[r2SCAN meta-GGA] hexagonal RbAc₂Ag₅Sn (P6̄m2): crystal density = 7.35 g/cm3, cohesive energy E_c = 3.13 eV per atom, total density of states (TDOS) at E_F = 0.335 per eV per atom
[our DFT code (PBEsol)] Si: the Si(001) surface with 3 O added, structure 936a05: relative energy (starting structure = 0) = -2.97 eV
[band alignment in G0W0 (on r²SCAN's bands)] ZnWO4 (P2/c), (010) surface: G0W0 ionization potential = 8.23 eV, G0W0 electron affinity of the most stable surface = 3.73 eV
[r²SCAN+rVV10] (001)-oriented orthorhombic copper(I) azide surface (Cmcm): γ_surf = 0.25 J/m2
[PET-MAD (on structures that it relaxed, not DFT)] (010)-oriented orthorhombic DyCo₂RuB₂ surface (Cmmm): MLIP activation barrier E_a for N₂ dissociation from the gas phase at MLIP-optimized geometries = 0.74 eV, activation energy for N₂* dissociation (ML potential energies and geometries) = 2.13 eV
[r2SCAN meta-GGA] tetragonal Cs₂ZnO₂ (I4/mmm): formation energy per atom = -1.40 eV per atom
[r²SCAN+rVV10] trigonal SrBi₂O₆ (P3̄1m): total magnetic moment per atom = 0.00 μB per atom
[r²SCAN+rVV10] (001)-oriented monoclinic ScZrPo₂Te₂ surface (P2/m): γ_surf = 0.19 J/m2
[r2SCAN meta-GGA] hexagonal Tb₂ThAl₆ (P6/mmm): formation energy per atom = -0.53 eV per atom
[r2SCAN meta-GGA] (100)-oriented orthorhombic CaNiSi₂ surface (Cmcm), no spin: electron work function = 3.62 eV
[DFT (PBE)] AuIn₂ (C₁) at indium richness 0.3: spread in electron work function (EWF) = 139 meV, mean surface stress = 0.650 N/m
[HSE06 hybrid DFT] orthorhombic Ra₂Sc₂O₅ (Ima2): computed VBM–CBM gap = 3.60 eV
[r²SCAN+rVV10] (100)-oriented orthorhombic Cs₃ScAs₂ surface (Ibam): VBM depth below vacuum = 1.59 eV
[HSE06 hybrid DFT] cubic Rb₄H₃Cl (Im3̄m): computed VBM–CBM gap = 3.88 eV
[r²SCAN+rVV10] tetragonal BaCaSbH (P4/nmm): formation energy per atom = -1.08 eV per atom
[r2SCAN meta-GGA] cubic MgRu₂Sn (Fm3̄m) (remark: the magnetic order is undecided): largest atomic magnetic moment = 0.27 μ_B, μ_0M = 0.10 T, magnitude of the spin polarization at the Fermi level = 36 %, ferromagnetic stabilization energy relative to the lowest competing magnetic order = 3 meV per magnetic atom
[r2SCAN meta-GGA] hexagonal BaPb₂Tm₆S₁₂ (P6̄): formation energy per atom = -2.07 eV per atom
[DFT (PBE)] (101̄1)-oriented hexagonal uranium diboride surface (P6/mmm): γ_surf = 2.61 J/m2
[Quantum ESPRESSO (PBE, equivalent core)] NH-bridged Si dimer with F on the left atom and Cl on the right at a strain of +1%: Si(2p) core-electron binding energy shift at the right atom = 1.35 eV
[r2SCAN meta-GGA] cubic SrRh₂ (Fd3̄m): total magnetic moment per atom = 0.16 μB per atom
[r²SCAN+rVV10] orthorhombic Ba₄CuGaSi₂ (Amm2): formation energy per atom = -0.39 eV per atom
[r2SCAN meta-GGA] orthorhombic NbPS (Immm): formation energy per atom = -0.96 eV per atom
[HSE06 hybrid DFT] TlF (P213): computed smallest direct gap = 3.76 eV
[r2SCAN meta-GGA] LiPbF3 (Pm-3m): total magnetic moment per atom = 0.00 μB per atom
[r2SCAN meta-GGA] orthorhombic LaY₂Al₄ (Immm): mean atomic volume = 25.7 Å3/atom
[HSE (33% exact exchange) defect energies in mass action] crystal of CuI grown at anion share 0.7 and a temperature of 225 °C, with lithium doping of 10^18.3 per cm³ (remark: an upper limit): log10 of the compensating charge density in e/cm³ = 12
[r2SCAN meta-GGA] spinel sodium molybdate: total magnetic moment per atom = 0.00 μB per atom
[the study of a defect (r²SCAN+rVV10, against HSE06's band edges)] tetragonal Zn₂GeS₄ (I4̄), point defect P_S: defect formation energy (DFE) with E_F at the center of the band gap, under defect-favoring growth conditions = 1.44 eV
[r²SCAN+U] monoclinic copper(II) dichromate (C2/c): crystal density = 2.98 g/cm3, energy relative to competing phases = 15 meV per atom
[r2SCAN meta-GGA] cubic ZrIr₂Zn (Fm3̄m): crystal density = 14.36 g/cm3, energy relative to competing phases = -3 meV per atom, cohesive energy E_c = 6.09 eV per atom, total density of states (TDOS) at E_F = 0.08 per eV per atom
[HSE06, with the vacuum from r²SCAN+rVV10] (102)-oriented tetragonal BeInGaTe₄ surface (I4̄): HSE06 ionisation potential (IP) = 5.54 eV, EA (HSE06) = 3.91 eV
[our DFT code (PBE, five facets)] ZrRu (B₂) at ruthenium richness 0.2: proportion of {100} facets = 21.0 %, average work function = 3.25 eV, mean surface stress = 2.15 N/m